First-principles data

According to r2SCAN, BaZr4(PO4)6 (R-3) has a vib. free energy (50 K) of 90 meV atom⁻¹, a vib. free energy (100 K) of 88 meV atom⁻¹, a vib. free energy (200 K) of 79 meV atom⁻¹, a vib. free energy (298 K) of 64 meV atom⁻¹, a vib. free energy (600 K) of -15 meV atom⁻¹ and a vib. free energy (1000 K) of -170 meV atom⁻¹.

At the r2SCAN+rVV10 level, HgBeTe2 (Cm) shows a vib. free energy (50 K) of 30 meV atom⁻¹, a vib. free energy (100 K) of 23 meV atom⁻¹, a vib. free energy (200 K) of -3 meV atom⁻¹, a vib. free energy (298 K) of -39 meV atom⁻¹, a vib. free energy (600 K) of -193 meV atom⁻¹ and a vib. free energy (1000 K) of -456 meV atom⁻¹.

According to r2SCAN, Y6PtO12 (R-3) has a vib. free energy (50 K) of 60 meV atom⁻¹, a vib. free energy (100 K) of 58 meV atom⁻¹, a vib. free energy (200 K) of 49 meV atom⁻¹, a vib. free energy (298 K) of 32 meV atom⁻¹, a vib. free energy (600 K) of -59 meV atom⁻¹ and a vib. free energy (1000 K) of -235 meV atom⁻¹.

At the r2SCAN+rVV10 level, Cd5Te4Se (P3m1) shows a vib. free energy (50 K) of 17 meV atom⁻¹, a vib. free energy (100 K) of 8 meV atom⁻¹, a vib. free energy (200 K) of -24 meV atom⁻¹, a vib. free energy (298 K) of -67 meV atom⁻¹, a vib. free energy (600 K) of -245 meV atom⁻¹ and a vib. free energy (1000 K) of -541 meV atom⁻¹.